DFT results

According to PET-OMAD-S (machine-learned potential), Rh2TiHfBa2P4 [C222] has a formation energy of -1.10 eV/atom.
According to HSE, Be2Cd3S4Se [R3m] has a computed smallest direct gap of 1.740 eV.
At the HSE level, LaP2O4I [P4/mmm] (remark: doubtful; without LO-TO splitting) shows a highest zone-center phonon frequency of 532 cm-1.
At the GGA-PBEsol level, Zn2MgP2 [P-3m1] shows a hole mass (harmonic mean over directions) of 0.280 m_e, a shear modulus (Hill average) of 42.96 GPa, a Young's modulus (Hill average) of 109.2 GPa, an elastic constant C11 of 159.4 GPa and an elastic constant C12 of 56.60 GPa.
According to r²SCAN, AlGa4In2Sb7 [Imm2] has a formation energy of -0.23 eV/atom.
According to TASK, AuLa5S8 [I-4] has a mean electron effective mass of 0.74 m_e.
At the PET-MAD-S 1.6 (machine-learned potential) level, Si7C [Pmm2] (under uniaxial strain of -1.2% in the [010] direction) shows an energy relative to the unstrained cell of 1.579 meV/atom and a uniaxial stress, positive in tension of -2.338 GPa.
According to HISS, Ga2ScLa [Fm-3m] has a computed band gap of 0.00 eV.
According to PET-MAD-S 1.6 (machine-learned potential), V2Nb2Ta [Cmcm] has a transverse speed of sound in a polycrystal of 1.647 km/s and an elastic Debye temperature of 218.9 K.
At the HISS level, Mg4TeSe3 [Pm-3m] (-1% biaxial strain parallel to (111)) shows a computed band gap of 2.40 eV.
According to HSE, SiGe3O8 [P1] has a highest zone-centre vibration of the computed cell of 1066 cm⁻¹ and an energy of mixing from SiO2 and GeO2 in the I-4 structure of 6.896 meV/atom.
At the LAK level, BaNiCu2 [R3m] (remark: doubtful: it includes the strain energy of another functional's geometry) shows a formation energy of 0.04 eV/atom.
According to GGA-PBEsol, Zn3La [Pmmn] has a formation energy of -0.29 eV/atom.
At the r²SCAN level, Cd8S6SeTe [R3m] shows a lowest optical phonon at the zone centre (negative if imaginary) of 16.98 cm⁻¹, a mean lattice thermal conductivity at 300 K of 4.743 W/(m K), a lattice thermal conductivity across the c axis at 300 K of 5.171 W/(m K), a lattice thermal conductivity along the c axis at 300 K of 3.888 W/(m K) and a mean lattice thermal conductivity at 300 K with a single isotope of each element of 4.878 W/(m K).
According to GGA-PBEsol, InLi5O4 [P2/m] has a shear modulus (Hill average) of 59.66 GPa, a Young's modulus (Hill average) of 149.5 GPa, a Poisson's ratio (Hill average) of 0.253, a longitudinal speed of sound in a polycrystal of 6.827 km/s and a transverse speed of sound in a polycrystal of 3.926 km/s.
At the r2SCAN+D3(BJ) level, PSeCl [P3m1] (keeping the AsSeCl lattice) shows a computed smallest direct gap of 1.147 eV.
At the GGA-PBEsol level, PdTi2B2 [Cmmm] shows a formation energy of -0.88 eV/atom.
According to r2SCAN+D3(BJ), Au2P2Se3O [Cm] (remark: without LO-TO splitting) has a highest zone-center phonon frequency of 959 cm-1.
According to GGA-PBEsol, kesterite-type ZnCu2GeTe4 (+1% biaxial strain parallel to (110)) has an energy relative to the unstrained cell of 1.635 meV/atom and a mean in-plane stress, positive in tension of 0.997 GPa.
At the PET-OMAD-S (machine-learned potential) level, Ga4Pt3Sr [P4/mmm] shows a volume of 18.8 Å³/atom.
According to r²SCAN, Sn2GePb9 [P3m1] has a density of 7.712 g/cm³, a mean distance to the nearest neighbour of 2.911 Å, a lattice constant a of 4.754 Å, a lattice constant c of 23.92 Å and a mean distance from the Pb site to its 4 nearest neighbours of 2.964 Å.
According to DFT-LDA, HgCdSSe [P3m1] has a formation energy of -0.41 eV/atom.
At the r²SCAN level, In2B2PSbAs2 [Pm] shows a formation energy of 0.16 eV/atom.
At the HSE level, TaPt2 [Immm] (+3.6% shear strain between [100] and [010]) (remark: without LO-TO splitting) shows a highest zone-center phonon frequency of 175 cm-1.
At the GGA-PBEsol level, quaternary Heusler AlNiCoMn shows a volume of 11.5 Å³/atom.
At the MACE-MPA-0 (machine-learned potential) level, barium metatitanate (BaTiO3) [R-3] shows a formation energy of -3.12 eV/atom. In experiments on BaTiO3 (P4mm), the formation enthalpy is -1659.8 kJ/mol (298 K).
According to PET-OMat-S (machine-learned potential), SnInLaCa [F-43m] has a bulk modulus of 43 GPa.
According to PET-OMAD-S (machine-learned potential), Sn3SiS8 [P-4] has a shear modulus (Hill average) of 12.10 GPa, a Young's modulus (Hill average) of 29.93 GPa, a highest zone-centre vibration of the computed cell of 526.0 cm⁻¹, an energy of mixing from SiS2 and SnS2 in the I-42d structure of -5.448 meV/atom, a Poisson's ratio (Hill average) of 0.236 and a longitudinal speed of sound in a polycrystal of 3.208 km/s.
According to PET-OMat-S (machine-learned potential), HgCdS2 [R3m] (P = 4.5 GPa) has a volume of 24.7 Å³/atom.
At the PET-OMAD-S (machine-learned potential) level, CdLiAs [P63mc] shows an elastic constant C44 of 20.36 GPa, a Poisson's ratio (Hill average) of 0.295, a longitudinal speed of sound in a polycrystal of 3.838 km/s, a transverse speed of sound in a polycrystal of 2.069 km/s and an elastic Debye temperature of 253.2 K.
According to DFT-LDA, LiAgZnSiSe4 [I-4] has a lowest optical phonon at the zone centre (negative if imaginary) of 41.25 cm⁻¹.
According to r2SCAN+rVV10, Mn8C3N [C2/m] has a density of states within about 0.4 eV of the Fermi level of 0.420 states/eV per atom, a spin polarisation near the Fermi level of -15.57 %, a largest spin moment on one atom of 2.672 μB and an energy of mixing from Mn2N and Mn2C in the Pnnm structure of -8.086 meV/atom.